Relaxed structures from a DFT study of these cases:
- a layer of atomic N on the Si-terminated ZrSi2(021) surface; axes c < a < b, 4.9 N atoms/nm²
- subsurface interstitial N under the Si-terminated ZrSi2(021) surface; axes c < a < b
- inward diffusion of N at the Si-terminated ZrSi2(021) surface; axes c < a < b
- outward diffusion of N at the Si-terminated ZrSi2(021) surface; axes c < a < b
- the transition state for diffusion of N into the Si-terminated ZrSi2(021) surface; axes c < a < b

They can include metastable forms, forms that only their symmetry keeps from distorting, and reference structures, such as a clean host or a free molecule. Many lattices were held, and may come from another functional. Learned potentials proposed many of the starting structures, and made any amorphous part.

A slab (3 N, 32 Si and 16 Zr atoms), relaxed in rev-vdW-DF2 with the first 16 atoms held:
51
Lattice="8.4584 0 0 -1.6152 7.2137 0 0 0 25.7" pbc="T T F"
Si 7.926 1.775 5.5
Si 7.119 5.381 5.5
Si 4.59 1.028 5.852
Si 3.782 4.634 5.852
Zr 1.922 0.43 6.544
Zr 1.115 4.037 6.544
Zr 6.049 3.248 6.8
Zr 5.241 6.855 6.8
Si 3.381 2.651 7.493
Si 2.574 6.258 7.493
Si 0.045 1.904 7.844
Si -0.763 5.511 7.844
Si 6.331 1.417 8.789
Si 5.524 5.024 8.789
Si 2.995 0.67 9.141
Si 2.187 4.277 9.141
Zr 0.323 0.073 9.84
Zr -0.483 3.679 9.844
Zr 4.464 2.892 10.137
Zr 3.656 6.502 10.139
Si 1.797 2.296 10.793
Si 0.988 5.907 10.8
Si 6.899 1.548 11.144
Si 6.082 5.151 11.136
Si 4.75 1.06 12.125
Si 3.928 4.671 12.112
Si 0.584 3.925 12.447
Si 1.39 0.307 12.456
Zr 6.371 3.332 13.129
Zr 5.568 6.925 13.13
Zr 2.876 2.525 13.416
Zr 2.055 6.154 13.437
Si 0.197 1.95 14.047
Si -0.623 5.544 14.108
Si 5.378 1.191 14.484
Si 4.49 4.818 14.475
Si 2.331 4.299 15.364
Si 3.254 0.745 15.515
Si 7.456 3.573 15.795
Si 6.58 7.18 15.807
Zr 4.758 2.979 16.424
Zr 1.268 2.152 16.646
Zr 3.864 6.549 16.553
Zr 0.536 5.854 16.719
Si 7.107 1.609 17.296
Si 6.472 5.233 17.436
N 4.85 4.837 17.882
N 2.982 2.765 18.021
N 2.222 5.647 17.974
Si 3.444 1.021 18.152
Si 3.259 4.403 18.334

A slab (3 N, 32 Si and 16 Zr atoms), relaxed in rev-vdW-DF2 with the first 16 atoms held:
51
Lattice="8.4584 0 0 -1.6152 7.2137 0 0 0 25.7" pbc="T T F"
Si 7.926 1.775 5.5
Si 7.119 5.381 5.5
Si 4.59 1.028 5.852
Si 3.782 4.634 5.852
Zr 1.922 0.43 6.544
Zr 1.115 4.037 6.544
Zr 6.049 3.248 6.8
Zr 5.241 6.855 6.8
Si 3.381 2.651 7.493
Si 2.574 6.258 7.493
Si 0.045 1.904 7.844
Si -0.763 5.511 7.844
Si 6.331 1.417 8.789
Si 5.524 5.024 8.789
Si 2.995 0.67 9.141
Si 2.187 4.277 9.141
Zr 0.319 0.072 9.845
Zr -0.489 3.681 9.845
Zr 4.46 2.895 10.129
Zr 3.653 6.497 10.128
Si 1.785 2.296 10.8
Si 0.976 5.903 10.801
Si 6.895 1.545 11.142
Si 6.081 5.153 11.145
Si 4.717 1.056 12.076
Si 3.907 4.665 12.091
Si 1.391 0.317 12.464
Si 0.584 3.919 12.47
Zr 6.387 3.322 13.13
Zr 5.587 6.94 13.138
Zr 2.861 2.523 13.404
Zr 2.045 6.154 13.405
Si 0.191 1.934 14.182
Si -0.617 5.549 14.182
Si 5.293 1.185 14.397
Si 4.549 4.812 14.411
Si 2.416 4.332 15.366
Si 3.158 0.707 15.466
Si 7.413 3.553 15.802
Si 6.668 7.174 15.886
Zr 4.765 2.937 16.343
Zr 3.966 6.598 16.358
Zr 1.318 2.344 16.864
Zr 0.578 5.654 16.868
Si 7.096 1.593 17.524
Si 6.247 5.192 17.542
Si 2.94 4.441 17.719
Si 3.709 0.833 17.888
N 5.438 1.226 17.896
N 4.602 4.817 17.988
N 1.36 4.101 18.243

A slab (3 N, 32 Si and 16 Zr atoms), relaxed in rev-vdW-DF2 with the first 16 atoms held:
51
Lattice="8.4584 0 0 -1.6152 7.2137 0 0 0 25.7" pbc="T T F"
Si 7.926 1.775 5.5
Si 7.119 5.381 5.5
Si 4.59 1.028 5.852
Si 3.782 4.634 5.852
Zr 1.922 0.43 6.544
Zr 1.115 4.037 6.544
Zr 6.049 3.248 6.8
Zr 5.241 6.855 6.8
Si 3.381 2.651 7.493
Si 2.574 6.258 7.493
Si 0.045 1.904 7.844
Si -0.763 5.511 7.844
Si 6.331 1.417 8.789
Si 5.524 5.024 8.789
Si 2.995 0.67 9.141
Si 2.187 4.277 9.141
Zr 0.325 0.075 9.842
Zr -0.485 3.68 9.845
Zr 4.462 2.897 10.132
Zr 3.655 6.498 10.131
Si 1.795 2.3 10.802
Si 0.986 5.907 10.797
Si 6.891 1.541 11.138
Si 6.086 5.158 11.142
Si 4.727 1.061 12.096
Si 3.929 4.671 12.11
Si 1.396 0.324 12.466
Si 0.58 3.925 12.472
Zr 6.376 3.316 13.117
Zr 5.585 6.94 13.136
Zr 2.87 2.537 13.434
Zr 2.059 6.163 13.411
Si -0.604 5.542 14.085
Si 0.201 1.95 14.161
Si 5.273 1.156 14.447
Si 4.564 4.821 14.445
Si 2.444 4.385 15.405
Si 3.118 0.694 15.49
Si 7.379 3.597 15.75
Si 6.608 7.184 15.869
Zr 4.738 2.916 16.389
Zr 3.955 6.546 16.468
Zr 0.474 5.701 16.787
Zr 1.259 2.459 16.883
Si 6.268 5.191 17.301
Si 7.14 1.629 17.412
N 5.523 1.207 17.875
N 3.258 2.682 18.075
N 1.1 4.221 18.142
Si 2.82 4.415 18.18
Si 3.811 1.013 18.273

A slab (3 N, 32 Si and 16 Zr atoms), relaxed in rev-vdW-DF2 with the first 16 atoms held:
51
Lattice="8.4584 0 0 -1.6152 7.2137 0 0 0 25.7" pbc="T T F"
Si 7.926 1.775 5.5
Si 7.119 5.381 5.5
Si 4.59 1.028 5.852
Si 3.782 4.634 5.852
Zr 1.922 0.43 6.544
Zr 1.115 4.037 6.544
Zr 6.049 3.248 6.8
Zr 5.241 6.855 6.8
Si 3.381 2.651 7.493
Si 2.574 6.258 7.493
Si 0.045 1.904 7.844
Si -0.763 5.511 7.844
Si 6.331 1.417 8.789
Si 5.524 5.024 8.789
Si 2.995 0.67 9.141
Si 2.187 4.277 9.141
Zr 0.325 0.072 9.843
Zr -0.484 3.68 9.842
Zr 4.462 2.895 10.133
Zr 3.657 6.497 10.129
Si 1.793 2.298 10.798
Si 0.987 5.903 10.802
Si 6.892 1.542 11.138
Si 6.087 5.158 11.143
Si 4.732 1.057 12.102
Si 3.931 4.671 12.111
Si 1.398 0.307 12.466
Si 0.583 3.92 12.471
Zr 6.376 3.326 13.117
Zr 5.581 6.943 13.134
Zr 2.871 2.523 13.411
Zr 2.063 6.145 13.428
Si 0.185 1.941 14.136
Si -0.596 5.538 14.122
Si 4.565 4.82 14.448
Si 5.274 1.216 14.455
Si 2.465 4.302 15.405
Si 3.129 0.715 15.481
Si 7.361 3.513 15.784
Si 6.656 7.153 15.854
Zr 3.935 6.614 16.41
Zr 4.721 3.011 16.479
Zr 1.276 2.257 16.787
Zr 0.553 5.549 16.841
Si 6.281 5.188 17.295
Si 7.13 1.583 17.49
N 5.457 1.291 17.869
N 1.134 3.905 18.108
N 2.473 6.194 18.077
Si 3.821 0.715 18.228
Si 2.78 4.445 18.175

A slab (3 N, 32 Si and 16 Zr atoms), relaxed in rev-vdW-DF2 with the first 16 atoms held:
51
Lattice="8.4584 0 0 -1.6152 7.2137 0 0 0 25.7" pbc="T T F"
Si 7.926 1.775 5.5
Si 7.119 5.381 5.5
Si 4.59 1.028 5.852
Si 3.782 4.634 5.852
Zr 1.922 0.43 6.544
Zr 1.115 4.037 6.544
Zr 6.049 3.248 6.8
Zr 5.241 6.855 6.8
Si 3.381 2.651 7.493
Si 2.574 6.258 7.493
Si 0.045 1.904 7.844
Si -0.763 5.511 7.844
Si 6.331 1.417 8.789
Si 5.524 5.024 8.789
Si 2.995 0.67 9.141
Si 2.187 4.277 9.141
Zr 0.327 0.071 9.843
Zr -0.482 3.681 9.844
Zr 4.459 2.893 10.139
Zr 3.653 6.502 10.141
Si 1.793 2.296 10.8
Si 0.988 5.91 10.8
Si 6.896 1.541 11.134
Si 6.083 5.156 11.135
Si 4.727 1.065 12.118
Si 3.929 4.669 12.113
Si 1.395 0.312 12.451
Si 0.586 3.924 12.466
Zr 6.379 3.321 13.099
Zr 5.584 6.935 13.126
Zr 2.862 2.543 13.43
Zr 2.065 6.15 13.434
Si 0.184 1.952 14.137
Si -0.605 5.543 14.093
Si 4.581 4.778 14.45
Si 5.335 1.215 14.45
Si 3.122 0.727 15.391
Si 2.48 4.36 15.444
Si 7.34 3.578 15.759
Si 6.625 7.159 15.793
Zr 4.021 6.57 16.368
Zr 4.668 2.884 16.481
Zr 1.233 2.396 16.849
Zr 0.511 5.714 16.766
N 2.924 1.005 17.181
Si 6.282 5.197 17.294
Si 7.167 1.552 17.42
N 5.511 1.197 17.825
Si 2.821 4.574 17.951
N 1.112 4.117 18.059
Si 4.048 0.529 18.578

A slab (3 N, 32 Si and 16 Zr atoms), relaxed in rev-vdW-DF2 with the first 16 atoms held:
51
Lattice="8.4584 0 0 -1.6152 7.2137 0 0 0 25.7" pbc="T T F"
Si 7.926 1.775 5.5
Si 7.119 5.381 5.5
Si 4.59 1.028 5.852
Si 3.782 4.634 5.852
Zr 1.922 0.43 6.544
Zr 1.115 4.037 6.544
Zr 6.049 3.248 6.8
Zr 5.241 6.855 6.8
Si 3.381 2.651 7.493
Si 2.574 6.258 7.493
Si 0.045 1.904 7.844
Si -0.763 5.511 7.844
Si 6.331 1.417 8.789
Si 5.524 5.024 8.789
Si 2.995 0.67 9.141
Si 2.187 4.277 9.141
Zr 0.321 0.073 9.841
Zr -0.486 3.679 9.856
Zr 4.463 2.895 10.138
Zr 3.654 6.495 10.134
Si 1.787 2.298 10.806
Si 0.98 5.905 10.803
Si 6.892 1.539 11.138
Si 6.082 5.158 11.139
Si 4.725 1.056 12.102
Si 3.932 4.672 12.118
Si 1.408 0.314 12.418
Si 0.587 3.916 12.47
Zr 6.382 3.321 13.128
Zr 5.595 6.94 13.137
Zr 2.866 2.527 13.405
Zr 2.058 6.142 13.411
Si 0.2 1.888 14.155
Si -0.623 5.591 14.166
Si 5.285 1.182 14.444
Si 4.565 4.834 14.46
Si 3.103 0.682 15.441
Si 2.435 4.341 15.402
Si 7.573 3.601 15.602
Si 6.658 7.144 15.842
Zr 4.624 2.916 16.363
Zr 3.912 6.603 16.443
Zr 1.285 2.316 16.819
Zr 0.587 5.655 16.846
N 6.549 3.616 17.151
Si 6.26 5.406 17.628
Si 3.579 0.826 17.883
N 5.339 1.22 17.888
Si 6.938 1.939 17.854
Si 2.885 4.386 17.886
N 1.18 4.075 18.117

A slab (3 N, 32 Si and 16 Zr atoms), relaxed in rev-vdW-DF2 with the first 16 atoms held:
51
Lattice="8.4584 0 0 -1.6152 7.2137 0 0 0 25.7" pbc="T T F"
Si 7.926 1.775 5.5
Si 7.119 5.381 5.5
Si 4.59 1.028 5.852
Si 3.782 4.634 5.852
Zr 1.922 0.43 6.544
Zr 1.115 4.037 6.544
Zr 6.049 3.248 6.8
Zr 5.241 6.855 6.8
Si 3.381 2.651 7.493
Si 2.574 6.258 7.493
Si 0.045 1.904 7.844
Si -0.763 5.511 7.844
Si 6.331 1.417 8.789
Si 5.524 5.024 8.789
Si 2.995 0.67 9.141
Si 2.187 4.277 9.141
Zr 0.325 0.073 9.844
Zr -0.481 3.682 9.846
Zr 4.457 2.891 10.135
Zr 3.652 6.501 10.133
Si 1.791 2.3 10.801
Si 0.986 5.907 10.803
Si 6.895 1.548 11.132
Si 6.082 5.156 11.136
Si 4.733 1.064 12.117
Si 3.9 4.663 12.085
Si 1.397 0.308 12.455
Si 0.589 3.92 12.476
Zr 6.381 3.324 13.104
Zr 5.58 6.944 13.116
Zr 2.856 2.518 13.446
Zr 2.057 6.152 13.438
Si 0.179 1.936 14.123
Si -0.611 5.548 14.128
Si 5.286 1.217 14.449
Si 4.541 4.818 14.362
Si 2.395 4.311 15.423
Si 3.142 0.681 15.483
Si 7.379 3.562 15.755
Si 6.675 7.135 15.83
Zr 4.735 3.061 16.439
Zr 4.011 6.552 16.402
Zr 1.163 2.24 16.768
Zr 0.573 5.569 16.861
N 3.256 4.67 17.033
Si 6.394 5.229 17.36
Si 7.073 1.616 17.512
N 5.408 1.229 17.776
Si 3.631 0.909 17.898
N 1.022 3.89 18.118
Si 2.674 3.98 18.653

A slab (3 N, 32 Si and 16 Zr atoms), relaxed in rev-vdW-DF2 with the first 16 atoms held:
51
Lattice="8.4584 0 0 -1.6152 7.2137 0 0 0 25.7" pbc="T T F"
Si 7.926 1.775 5.5
Si 7.119 5.381 5.5
Si 4.59 1.028 5.852
Si 3.782 4.634 5.852
Zr 1.922 0.43 6.544
Zr 1.115 4.037 6.544
Zr 6.049 3.248 6.8
Zr 5.241 6.855 6.8
Si 3.381 2.651 7.493
Si 2.574 6.258 7.493
Si 0.045 1.904 7.844
Si -0.763 5.511 7.844
Si 6.331 1.417 8.789
Si 5.524 5.024 8.789
Si 2.995 0.67 9.141
Si 2.187 4.277 9.141
Zr 0.315 0.067 9.859
Zr -0.494 3.678 9.859
Zr 4.484 2.899 10.049
Zr 3.651 6.498 10.188
Si 1.732 2.284 10.816
Si 0.972 5.895 10.832
Si 6.938 1.52 11.155
Si 6.119 5.185 11.159
Si 4.731 1.077 12.177
N 4.401 2.875 12.243
Si 3.93 4.65 12.182
Si 1.373 0.307 12.505
Si 0.578 3.915 12.501
Zr 6.386 3.316 13.198
Zr 5.555 6.916 13.184
Zr 2.058 6.15 13.456
Zr 2.739 2.487 13.615
Si -0.633 5.547 14.19
Si 0.12 1.887 14.254
Si 5.294 1.141 14.601
Si 4.582 4.846 14.599
Si 2.431 4.355 15.532
Si 3.096 0.655 15.603
Si 7.359 3.541 15.858
Si 6.611 7.144 15.981
Zr 4.689 2.93 16.5
Zr 3.892 6.556 16.539
Zr 1.217 2.318 16.926
Zr 0.464 5.614 16.921
Si 6.258 5.146 17.402
Si 7.007 1.568 17.567
Si 3.611 0.817 18.046
N 5.351 1.214 18.003
Si 2.789 4.415 18.039
N 1.1 4.029 18.222

A slab (3 N, 32 Si and 16 Zr atoms), relaxed in rev-vdW-DF2 with the first 16 atoms held:
51
Lattice="8.4584 0 0 -1.6152 7.2137 0 0 0 25.7" pbc="T T F"
Si 7.926 1.775 5.5
Si 7.119 5.381 5.5
Si 4.59 1.028 5.852
Si 3.782 4.634 5.852
Zr 1.922 0.43 6.544
Zr 1.115 4.037 6.544
Zr 6.049 3.248 6.8
Zr 5.241 6.855 6.8
Si 3.381 2.651 7.493
Si 2.574 6.258 7.493
Si 0.045 1.904 7.844
Si -0.763 5.511 7.844
Si 6.331 1.417 8.789
Si 5.524 5.024 8.789
Si 2.995 0.67 9.141
Si 2.187 4.277 9.141
Zr 0.332 0.07 9.846
Zr -0.484 3.68 9.875
Zr 4.468 2.897 10.126
Zr 3.649 6.492 10.13
Si 1.817 2.296 10.765
Si 0.983 5.878 10.842
Si 6.881 1.527 11.114
Si 6.066 5.163 11.144
Si 4.71 1.052 12.089
Si 3.909 4.671 12.095
Si 1.426 0.337 12.391
Si 0.584 3.919 12.607
Zr 6.3 3.267 13.06
Zr 5.569 6.992 13.126
Zr 2.868 2.544 13.433
Zr 2.14 6.21 13.43
N -0.62 4.45 13.978
Si 0.27 1.814 14.182
Si -0.443 6.146 14.332
Si 4.587 4.846 14.422
Si 5.316 1.209 14.469
Si 2.504 4.385 15.442
Si 3.189 0.752 15.517
Si 7.567 3.591 15.627
Si 8.287 0.053 16.022
Zr 4.823 3 16.41
Zr 3.989 6.626 16.416
Zr 1.339 2.377 16.831
Zr 0.672 5.717 16.978
Si 6.462 5.102 17.213
Si 7.051 1.74 17.587
Si 3.712 0.866 17.941
Si 2.978 4.429 17.93
N 5.444 1.211 17.959
N 1.289 4.076 18.184

A slab (3 N, 32 Si and 16 Zr atoms), relaxed in rev-vdW-DF2 with the first 16 atoms held:
51
Lattice="8.4584 0 0 -1.6152 7.2137 0 0 0 25.7" pbc="T T F"
Si 7.926 1.775 5.5
Si 7.119 5.381 5.5
Si 4.59 1.028 5.852
Si 3.782 4.634 5.852
Zr 1.922 0.43 6.544
Zr 1.115 4.037 6.544
Zr 6.049 3.248 6.8
Zr 5.241 6.855 6.8
Si 3.381 2.651 7.493
Si 2.574 6.258 7.493
Si 0.045 1.904 7.844
Si -0.763 5.511 7.844
Si 6.331 1.417 8.789
Si 5.524 5.024 8.789
Si 2.995 0.67 9.141
Si 2.187 4.277 9.141
Zr 0.323 0.072 9.84
Zr -0.485 3.682 9.847
Zr 4.455 2.894 10.139
Zr 3.648 6.499 10.14
Si 1.796 2.293 10.802
Si 0.984 5.911 10.801
Si 6.894 1.537 11.131
Si 6.076 5.158 11.139
Si 4.719 1.053 12.105
Si 3.913 4.671 12.118
Si 1.404 0.314 12.454
Si 0.594 3.912 12.457
Zr 6.368 3.315 13.094
Zr 5.614 6.946 13.149
Zr 2.867 2.515 13.445
Zr 2.039 6.168 13.438
Si 0.19 1.979 14.084
Si -0.609 5.485 14.087
Si 5.284 1.176 14.419
Si 4.571 4.824 14.444
Si 2.48 4.374 15.432
Si 2.987 0.66 15.6
Si 7.372 3.504 15.721
Si 6.636 7.088 15.833
Zr 4.701 2.906 16.372
Zr 3.935 6.622 16.413
N 1.392 0.333 16.548
Zr 1.25 2.466 16.863
Zr 0.456 5.52 16.861
Si 6.238 5.045 17.321
Si 7.1 1.649 17.54
N 5.463 1.234 17.841
Si 2.908 4.486 17.928
Si 3.761 0.861 18.111
N 1.236 4.102 18.238

A slab (3 N, 32 Si and 16 Zr atoms), relaxed in rev-vdW-DF2 with the first 16 atoms held:
51
Lattice="8.4584 0 0 -1.6152 7.2137 0 0 0 25.7" pbc="T T F"
Si 7.926 1.775 5.5
Si 7.119 5.381 5.5
Si 4.59 1.028 5.852
Si 3.782 4.634 5.852
Zr 1.922 0.43 6.544
Zr 1.115 4.037 6.544
Zr 6.049 3.248 6.8
Zr 5.241 6.855 6.8
Si 3.381 2.651 7.493
Si 2.574 6.258 7.493
Si 0.045 1.904 7.844
Si -0.763 5.511 7.844
Si 6.331 1.417 8.789
Si 5.524 5.024 8.789
Si 2.995 0.67 9.141
Si 2.187 4.277 9.141
Zr 0.322 0.071 9.843
Zr -0.486 3.681 9.855
Zr 4.459 2.896 10.134
Zr 3.655 6.494 10.134
Si 1.793 2.29 10.797
Si 0.986 5.912 10.8
Si 6.895 1.542 11.142
Si 6.082 5.149 11.138
Si 4.726 1.05 12.09
Si 3.923 4.67 12.113
Si 1.392 0.333 12.471
Si 0.574 3.951 12.474
Zr 6.374 3.327 13.131
Zr 5.611 6.934 13.129
Zr 2.876 2.523 13.401
Zr 2.06 6.143 13.429
Si 0.196 2.024 14.145
Si -0.6 5.527 14.115
Si 5.304 1.174 14.426
Si 4.572 4.833 14.462
Si 2.479 4.283 15.404
Si 3.189 0.718 15.465
Si 7.968 0.274 15.736
Si 7.311 3.72 15.877
Zr 4.691 2.894 16.337
Zr 3.899 6.623 16.456
Zr 0.658 5.583 16.84
Zr 1.22 2.264 16.919
N -0.855 7.128 16.954
Si 6.953 1.74 17.568
Si 6.419 5.814 17.607
N 5.316 1.303 17.923
Si 2.952 4.335 17.886
Si 3.631 0.859 18.018
N 1.252 4.009 18.153

A slab (3 N, 32 Si and 16 Zr atoms), relaxed in rev-vdW-DF2 with the first 16 atoms held:
51
Lattice="8.4584 0 0 -1.6152 7.2137 0 0 0 25.7" pbc="T T F"
Si 7.926 1.775 5.5
Si 7.119 5.381 5.5
Si 4.59 1.028 5.852
Si 3.782 4.634 5.852
Zr 1.922 0.43 6.544
Zr 1.115 4.037 6.544
Zr 6.049 3.248 6.8
Zr 5.241 6.855 6.8
Si 3.381 2.651 7.493
Si 2.574 6.258 7.493
Si 0.045 1.904 7.844
Si -0.763 5.511 7.844
Si 6.331 1.417 8.789
Si 5.524 5.024 8.789
Si 2.995 0.67 9.141
Si 2.187 4.277 9.141
Zr -0.487 3.68 9.849
Zr 0.323 0.07 9.85
Zr 4.458 2.894 10.13
Zr 3.653 6.5 10.133
Si 1.79 2.296 10.797
Si 0.986 5.9 10.8
Si 6.897 1.535 11.144
Si 6.083 5.162 11.143
Si 4.722 1.056 12.087
Si 3.92 4.675 12.092
Si 1.4 0.308 12.469
Si 0.582 3.928 12.473
Zr 6.379 3.321 13.107
Zr 5.602 6.936 13.173
Zr 2.879 2.537 13.404
Zr 2.061 6.157 13.409
Si 0.231 1.953 14.147
Si -0.606 5.551 14.135
Si 5.263 1.193 14.42
Si 4.55 4.818 14.413
Si 2.48 4.333 15.395
Si 3.07 0.704 15.474
Si 7.43 3.51 15.697
Si 8.151 0.095 16.031
Zr 4.728 2.941 16.381
Zr 3.845 6.649 16.373
Zr 1.284 2.403 16.828
Zr 0.556 5.621 16.842
Si 6.092 5.033 17.227
N -1.289 6.335 17.529
Si 6.992 1.688 17.579
N 5.348 1.181 17.9
Si 2.902 4.453 17.897
Si 3.611 0.872 17.952
N 1.21 4.089 18.142

A slab (3 N, 32 Si and 16 Zr atoms), relaxed in rev-vdW-DF2 with the first 16 atoms held:
51
Lattice="8.4584 0 0 -1.6152 7.2137 0 0 0 25.7" pbc="T T F"
Si 7.926 1.775 5.5
Si 7.119 5.381 5.5
Si 4.59 1.028 5.852
Si 3.782 4.634 5.852
Zr 1.922 0.43 6.544
Zr 1.115 4.037 6.544
Zr 6.049 3.248 6.8
Zr 5.241 6.855 6.8
Si 3.381 2.651 7.493
Si 2.574 6.258 7.493
Si 0.045 1.904 7.844
Si -0.763 5.511 7.844
Si 6.331 1.417 8.789
Si 5.524 5.024 8.789
Si 2.995 0.67 9.141
Si 2.187 4.277 9.141
Zr 0.329 0.056 9.868
Zr -0.489 3.696 9.863
Zr 4.446 2.898 10.137
Zr 3.647 6.492 10.136
Si 1.808 2.287 10.836
Si 1 5.894 10.821
Si 6.883 1.548 11.076
Si 6.05 5.143 11.137
Si 4.729 1.063 12.108
Si 3.957 4.678 12.164
Si 1.455 0.349 12.478
Si 0.652 3.89 12.466
Zr 6.474 3.189 13.146
Zr 5.586 7.096 13.131
Zr 2.911 2.548 13.447
Zr 2.066 6.149 13.436
N 6.475 5.267 13.759
Si 0.297 1.902 14.219
Si -0.367 5.406 14.329
Si 5.262 1.179 14.468
Si 4.826 4.876 14.485
Si 3.134 0.716 15.532
Si 2.534 4.35 15.456
Si 7.503 3.406 15.905
Si 8.313 0.127 16.027
Zr 4.789 2.953 16.428
Zr 3.993 6.609 16.438
Zr 0.604 5.629 16.91
Zr 1.374 2.386 17
Si 6.357 5.207 17.182
Si 7.13 1.62 17.67
N 5.44 1.218 17.924
Si 2.972 4.472 17.941
Si 3.708 0.835 17.963
N 1.292 4.116 18.261

A slab (3 N, 32 Si and 16 Zr atoms), relaxed in rev-vdW-DF2 with the first 16 atoms held:
51
Lattice="8.4584 0 0 -1.6152 7.2137 0 0 0 25.7" pbc="T T F"
Si 7.926 1.775 5.5
Si 7.119 5.381 5.5
Si 4.59 1.028 5.852
Si 3.782 4.634 5.852
Zr 1.922 0.43 6.544
Zr 1.115 4.037 6.544
Zr 6.049 3.248 6.8
Zr 5.241 6.855 6.8
Si 3.381 2.651 7.493
Si 2.574 6.258 7.493
Si 0.045 1.904 7.844
Si -0.763 5.511 7.844
Si 6.331 1.417 8.789
Si 5.524 5.024 8.789
Si 2.995 0.67 9.141
Si 2.187 4.277 9.141
Zr -0.485 3.685 9.832
Zr 0.324 0.073 9.852
Zr 4.457 2.907 10.143
Zr 3.66 6.485 10.139
Si 1.798 2.304 10.784
Si 0.997 5.894 10.796
Si 6.879 1.57 11.112
Si 6.09 5.148 11.132
Si 4.707 1.047 12.085
Si 3.993 4.686 12.233
Si 1.38 0.307 12.502
Si 0.573 3.893 12.488
Zr 6.349 3.296 13.127
Zr 5.573 6.969 13.053
Zr 2.831 2.5 13.404
Zr 2.068 6.136 13.413
Si 0.177 1.957 14.13
Si -0.539 5.456 14.057
Si 5.17 1.181 14.446
Si 4.787 4.915 14.658
N 5.433 6.507 15.186
Si 2.541 4.352 15.41
Si 3.039 0.663 15.468
Si 7.353 3.561 15.732
Zr 4.686 2.891 16.433
Si 6.519 7.068 16.473
Zr 3.782 6.637 16.623
Zr 1.198 2.33 16.784
Zr 0.49 5.593 16.803
Si 6.328 4.842 17.603
Si 3.408 0.898 17.939
Si 6.86 1.692 17.866
N 5.179 1.16 18.015
Si 2.786 4.411 17.957
N 1.107 3.995 18.11

A slab (3 N, 32 Si and 16 Zr atoms), relaxed in rev-vdW-DF2 with the first 16 atoms held:
51
Lattice="8.4584 0 0 -1.6152 7.2137 0 0 0 25.7" pbc="T T F"
Si 7.926 1.775 5.5
Si 7.119 5.381 5.5
Si 4.59 1.028 5.852
Si 3.782 4.634 5.852
Zr 1.922 0.43 6.544
Zr 1.115 4.037 6.544
Zr 6.049 3.248 6.8
Zr 5.241 6.855 6.8
Si 3.381 2.651 7.493
Si 2.574 6.258 7.493
Si 0.045 1.904 7.844
Si -0.763 5.511 7.844
Si 6.331 1.417 8.789
Si 5.524 5.024 8.789
Si 2.995 0.67 9.141
Si 2.187 4.277 9.141
Zr -0.481 3.685 9.843
Zr 0.327 0.072 9.874
Zr 4.463 2.9 10.123
Zr 3.651 6.495 10.134
Si 1.809 2.309 10.757
Si 0.975 5.928 10.842
Si 6.872 1.548 11.112
Si 6.083 5.139 11.15
Si 4.692 1.071 12.088
Si 3.924 4.641 12.099
Si 0.623 3.918 12.383
Si 1.369 0.351 12.607
Zr 6.386 3.266 13.122
Zr 5.482 6.95 13.068
Zr 2.865 2.532 13.434
Zr 2.153 6.124 13.427
N -1.055 6.6 14.019
Si 0.2 2.104 14.155
Si -0.239 5.086 14.29
Si 5.293 1.173 14.45
Si 4.628 4.801 14.437
Si 3.16 0.658 15.491
Si 2.556 4.329 15.461
Si 8.423 0.027 15.667
Si 7.411 3.495 15.891
Zr 4.791 2.895 16.412
Zr 4.01 6.565 16.411
Zr 1.361 2.336 16.827
Zr 0.661 5.569 16.94
Si 6.405 5.39 17.218
Si 7.109 1.43 17.592
Si 3.687 0.791 17.925
N 5.415 1.205 17.928
Si 3.001 4.351 17.952
N 1.306 4.023 18.208
